Calculated properties

Q: What does r2SCAN give for an isolated 1.12 nm thick (100) slab of TaC [Fm-3m, No. 225] (5 atomic layers) (remark: not checked against measurements)?
A: The excess energy over the bulk crystal (0 K) is 0.207 eV/atom and the excess energy per nominal surface area (0 K) is 1.66 J/m².

Q: What does ωB97M-V//ωB97X-D3(BJ) give for the reactant adduct in the vapor-phase protolysis step IrF6 + PH3 → Ir(PH2)F5 + HF (quartet) (remark: not checked against measurements; strong spin-orbit coupling is left out)?
A: The enthalpy at 298 K relative to the separated reactants is -72.0 kJ/mol.

Q: What does r2SCAN ΔSCF on r2SCAN+rVV10 geometries give for an O atom (in C4H10GaO3; bonded to C and O) of the adsorbed product of the step O-GaEt2* + O3 → O-GaEt(CH2CH2-OOOH)* (earlier: GaEt3 binds at O-H and loses Et as C2H6) on OH-terminated β-Ga2O3(010) with 5.8 terminal and 5.8 bridging hydroxyls per nm² (coverage 0.73 per nm²) (remark: its lab check passed, but had no case like this; the product may have lower forms; less sure, as electrons probably drifted into a level that the hole pulls down)?
A: The core-level O 1s binding energy (from the vacuum level of the adsorbate-free surface, calibrated to one measured line) is 538.56 eV, the core-level O 1s binding-energy shift (relative to the substrate's own line) is 2.82 eV and the final-state (screening) part of the O 1s shift (relative to the substrate's own line) is 0.41 eV.

Task: estimate the PBEsol result for the band of the bend of OH bonded to Si (the higher in wavenumber of 2 such; one mode per cell) at the reacting site after the step O-H* + O-Ru(C5H5)* → (O)2Ru* + CpH (earlier: RuCp2 binds at O-H and loses Cp as CpH) on amorphous SiO2 surface model (OH coverage = 4.1 nm⁻²) (1.5 nm² cell) (remark: not checked against measurements; one small patch, and a learned potential made the glass; the product may have lower forms).
Answer: infrared intensity (per cell, field normal to the surface) 2.4 km/mol

Task: estimate the rev-vdW-DF2//r2SCAN+rVV10 result for the etch step (*Ge)GeF3 + H2O(g) → *GeH + GeF3(OH)(g) (H2O breaking the last Ge-Ge back bond; once the site has reacted with 2 HF) on Ge(111):H (1 H per top Ge) (1.25 nm² cell) (remark: not checked against measurements; may include the relief of strain in an etched pit).
Answer: reaction energy (from the separated reactants to the separated products) 0.47 eV, reaction energy (from the separated reactants to the adsorbed products, before desorption) 0.11 eV and desorption energy of the gaseous product 0.36 eV

Task: estimate the r2SCAN+rVV10//rev-vdW-DF2 result for SiF4/Si-terminated Mo3Si(110) with an F precoverage of 14.8 nm⁻² (1.35 nm² cell) (remark: the same calculation in rev-vdW-DF2 missed its lab check on clean surfaces; the surface itself rearranges; the layer rearranges into a lower form than its reference; may include a further rebuilding of the surface).
Answer: adsorption energy (negative if bound) -0.27 eV and change in adsorption energy from the clean surface (positive if weaker) 0.01 eV

Task: estimate the r2SCAN+rVV10 result for a RuAl(001)/KNbO3(001)/RuAl(001) capacitor (P4mm film, Ru-terminated electrodes) under short-circuit boundary conditions (16 cation planes thick, ending in NbO2 below and KO above, CsCl-type RuAl strained to fit the film, abrupt single-domain model, polarized away from the top interface, at the interface that the polarization points away from) (remark: not checked against measurements; the electrode is strained by up to 5.8%).
Answer: distance from the film's outermost cations to the electrode's first plane 2.48 Å, buckling of the electrode's first plane 0.43 Å, Bader charge of the nearer half of the electrode 1.83 e/nm², mean Bader charge of the film's outermost O -1.10 e and greatest height of the film's O beyond its outermost cations 0.35 Å

Task: estimate the r2SCAN result for a Zn atom (bonded to 4 O; to 5 O without the defect; 2.51 Å from the defect) at interstitial H (charge -1; as H on metal; nearest metals In at 1.9 Å, In at 2.0 Å, Zn at 2.5 Å, In at 3.0 Å and In at 3.6 Å) in amorphous In-Ga-Zn oxide (In:Ga:Zn = 10:1:1) (remark: such values missed their lab check; a learned potential made the glass; usually not the lowest form at this charge).
Answer: quadrupole coupling C_Q of ⁶⁷Zn -22.8 MHz and field-gradient asymmetry η 0.80

Task: estimate the transition-state theory on r2SCAN+rVV10 result for the etch step *Ni + *Cl → NiCl(g) (the Ni is an adatom, and takes Cl from the terrace) on Ni(111) with 1.2×10¹⁴ Cl/cm² on its terrace (0.83 nm² cell) (remark: not checked against measurements; a higher saddle may lie on the way; the products lie above the transition state).
Answer: log10 of the rate constant of crossing the barrier in s⁻¹ (25 °C) 9.7, log10 of the rate constant of crossing the barrier in s⁻¹ (250 °C) 10.9 and log10 of the rate constant of crossing the barrier in s⁻¹ (600 °C) 11.6

Task: estimate the r2SCAN result for Al on Y's site next to interstitial O in cubic Y2O3 [Ia-3] (charge 0, C1 symmetry, local vibrational mode: the highest of 2, mainly a stretch of O-O) (remark: its lab check passed, but had no case like this).
Answer: harmonic wavenumber 873 cm-1, harmonic wavenumber (¹⁸O in place of ¹⁶O at the defect's O) 851 cm-1 and harmonic wavenumber (¹⁸O in place of ¹⁶O at an O 1.49 Å from the defect's O) 846 cm-1

Task: estimate the r2SCAN with half a core hole result for an O atom (neighbours Ga at 1.85 Å (which has 4 O), Ga at 1.87 Å (3 O), Zn at 2.17 Å (6 O); 2.92 Å from the defect) at an O vacancy (charge 0; the missing O was bonded to 2 Ga and 1 Zn; nearest metals Ga at 1.5 Å, Ga at 1.7 Å, Zn at 2.2 Å, Ga at 3.2 Å and Ga at 3.3 Å) in amorphous ternary oxide containing gallium and zinc in a mole ratio of 2 to 1 (1 eV broadening, energy scale calibrated to ZnO's measured peak) (remark: such values missed their lab check; a learned potential made the glass).
Answer: onset of the O K-edge absorption (where the cross-section reaches 0.25 Mb) 531.47 eV, centroid of the O K-edge absorption (over 528 to 548 eV) 539.10 eV, peak energy of the O K-edge absorption (1st of 4 peaks) 532.6 eV, peak energy of the O K-edge absorption (2nd of 4 peaks) 536.0 eV, peak energy of the O K-edge absorption (3rd of 4 peaks) 538.2 eV and peak energy of the O K-edge absorption (4th of 4 peaks) 541.7 eV

Task: estimate the HSE06 ΔSCF on r2SCAN geometries result for P on Si's site next to Si on Hf's site in HfSiO4 [I41/amd] (charge -1, atom: O with 1 P at 1.50 Å and 1 Hf at 2.19 Å, 1.5 Å from the defect) (remark: such values missed their lab check).
Answer: core-level O 1s binding-energy shift (relative to the perfect crystal) -0.20 eV

Task: estimate the HSE06 result for the point defect Ni_C in diamond (C) (charge +1, spin 1/2, about C2v symmetry, nucleus: C with 4 C at 1.53 to 1.55 Å, 3.84 Å from the atom with the most spin, mean of 4 alike).
Answer: isotropic ¹³C hyperfine coupling a 12.5 MHz, axial ¹³C hyperfine coupling b (A∥ = a + 2b) 2.26 MHz, net spin on the atom (in its Voronoi cell) 0.016 electrons, net s spin on the atom (in its PAW sphere) 0.002 electrons and net p spin on the atom (in its PAW sphere) 0.011 electrons

Q: What does RPBE give for ZnSe [F-43m] (in shear on (111) along [1-10], other stresses relaxed)?
A: The true shear stress (at 21% shear strain) is 3.56 GPa, the true shear stress (at 24.5% shear strain) is 3.91 GPa, the true shear stress (at 28% shear strain) is 4.20 GPa, the true shear stress (at 31.5% shear strain) is 4.42 GPa, the true shear stress (at 35% shear strain) is 4.57 GPa and the true shear stress (at 38.5% shear strain) is 4.63 GPa.

Task: estimate the HISS result for C on O's site next to Sn on Hf's site in monoclinic HfO2 [P21/c] (on the O site with 4 Hf neighbours at a mean 2.20 Å, net spin 1 μB at charge -1 and 0 μB at charge -2) (remark: one charge is never the lowest (negative U); such values missed their lab check).
Answer: relaxation energy (charge -1, from the geometry of charge -2) 1.04 eV, Huang Rhys factor (charge -1, from the geometry of charge -2) 27, effective phonon energy (charge -1, along the -1/-2 configuration coordinate) 32 meV, relaxation energy (charge -2, from the geometry of charge -1) 1.06 eV, Huang Rhys factor (charge -2, from the geometry of charge -1) 27 and effective phonon energy (charge -2, along the -1/-2 configuration coordinate) 33 meV

Task: estimate the HSE06 result for interstitial Ca in zinc-blende GaP [F-43m] (in the lowest form on its migration path) (remark: not checked against measurements).
Answer: isotropic principal value of the elastic dipole (positive if it expands the crystal) (charge +2, Fermi level at the valence band top) 14.6 eV

Task: estimate the ωB97M-V//ωB97X-D3(BJ) result for the reactant adduct in the vapor-phase ligand-exchange step ScBr3 + GeH4 → ScHBr2 + GeH3Br (singlet) (remark: not checked against measurements).
Answer: enthalpy at 298 K relative to the separated reactants -41.4 kJ/mol

Q: What does LAK + Landauer transport give for sulfur at the (001) twist boundary (Σ5) of fcc iridium (substituting for Ir, 1.35 solute atoms per nm²) (remark: the same calculation in r2SCAN missed its lab check on pure metals' clean boundaries; may not be converged)?
A: The specific resistance added to the clean boundary's is 0.089 fΩ m², the specific resistance is 0.712 fΩ m², the mean electron reflection probability is 58.7 % and the Landauer conductance per area is 0.8235 ×10¹⁵ S/m².

Q: What does harmonic transition-state theory on r2SCAN+rVV10//rev-vdW-DF2 give for the reaction cyclo[CH(Si)CHCHCHCH]* → (Cp)* + Si* on Ni/Si-terminated NiSi(010) (axes b < a < c) (remark: the same calculation in rev-vdW-DF2 missed its lab check on barriers)?
A: The log10 of the forward rate constant in s⁻¹ (200 °C) is 7.5, the log10 of the forward rate constant in s⁻¹ (300 °C) is 8.6, the log10 of the forward rate constant in s⁻¹ (400 °C) is 9.4 and the log10 of the backward rate constant in s⁻¹ (300 °C, per site at unit coverages) is 5.3.

Q: What does LAK + Landauer transport give for O at the Σ3 (112)[1-10] coherent twin boundary in bcc W (interstitial, 8.13 solute atoms per nm²) (remark: the same calculation in r2SCAN missed its lab check on pure metals' clean boundaries; may not be converged)?
A: The specific resistance added to the clean boundary's is 0.6 fΩ m², the specific resistance is 1.71 fΩ m², the mean electron reflection probability is 55.6 % and the Landauer conductance per area is 0.3250 ×10¹⁵ S/m².

Q: What does r2SCAN give for polar o-Hf0.5Zr0.5O2 with 3.12% of the cations replaced by Ba and 1.56% of the O sites left vacant as compensation ((111) film at -2% biaxial strain, one quasi-random Zr16Hf15BaO63 cell, lowest unconstrained path found for polarization reversal in 32 formula units) (remark: not checked against measurements)?
A: The switching barrier is 29.1 meV per formula unit.

Q: What does ωB97X-D3(BJ) give for the gas-phase ligand-exchange reaction SiF4 + BCl3 → SiClF3 + BCl2F?
A: The reaction entropy at 298 K and 1 bar is 21.4 J/(mol K) and the zero-point contribution to the reaction enthalpy is 0.5 kJ/mol.

Task: estimate the BEEF-vdW on rev-vdW-DF2 geometries result for an ordered monolayer of the sulfonic acid C4H10O3S (R-SO3H → RSO3* + H*, R = butyl, H* on a surface anion) on clean (1-102) facet of α-phase Al2O3 (4.11 molecules per nm², 1 per cell) (remark: not checked against measurements).
Answer: reaction energy per molecule (from the uncoated surface and the gas, negative if favourable) -3.20 eV

Q: What does HSE06 on r2SCAN geometries give for a Ga atom (bonded to 4 O at 1.81 to 1.88 Å) (the higher in coupling of 2 such) in amorphous ternary oxide containing indium and gallium in a mole ratio of 1 to 5 (defect-free, quenched sample 6) (remark: such values missed their lab check; a learned potential made the glass)?
A: The quadrupole coupling C_Q of ⁷¹Ga is 23.2 MHz.